Calculated properties

180° domain wall of (010) orientation in HfO2 in its polar orthorhombic Pca2_1 structure, with the tetragonal pattern reversed and the polar layers shifted by half a cell, strained across the polar axis by 0% along a and -3% along b
functional: DFT-PBEsol
remark: not checked against measurements
change in polarization across the wall (with oxygen staying in its cation tetrahedron): 119.1 μC/cm²